orthorhombic potassium peroxide [Cmce], electron transport by HSE06 + spin-orbit coupling → Seebeck coefficient α for a doping density of 1e+18/cm³ at 900 K -709 μV/K, Seebeck coefficient α for a doping density of 1e+19/cm³ at 900 K -510 μV/K, Seebeck coefficient α for a doping density of 1e+20/cm³ at 900 K -314 μV/K, Seebeck coefficient α for a doping density of 1e+21/cm³ at 900 K -130 μV/K
hexagonal rubidium disulfide [P6̄2m], electron transport by r2SCAN + spin-orbit coupling → Seebeck coefficient α for a doping density of 1e+18/cm³ at 900 K -641 μV/K, Seebeck coefficient α for a doping density of 1e+19/cm³ at 900 K -444 μV/K, Seebeck coefficient α for a doping density of 1e+20/cm³ at 900 K -257 μV/K, Seebeck coefficient α for a doping density of 1e+21/cm³ at 900 K -120 μV/K
monoclinic La₂YInO₆ [P2₁/c], electron transport by HSE06 + spin-orbit coupling → Seebeck coefficient α for a doping density of 1e+18/cm³ at 900 K -545 μV/K, Seebeck coefficient α for a doping density of 1e+19/cm³ at 900 K -349 μV/K, Seebeck coefficient α for a doping density of 1e+20/cm³ at 900 K -169 μV/K, Seebeck coefficient α for a doping density of 1e+21/cm³ at 900 K -52 μV/K
orthorhombic lanthanum oxycarbonate [Ama2], holes by HSE06 + spin-orbit coupling → Seebeck coefficient α for a doping density of 1e+18/cm³ at 900 K 772 μV/K, Seebeck coefficient α for a doping density of 1e+19/cm³ at 900 K 573 μV/K, Seebeck coefficient α for a doping density of 1e+20/cm³ at 900 K 375 μV/K, Seebeck coefficient α for a doping density of 1e+21/cm³ at 900 K 178 μV/K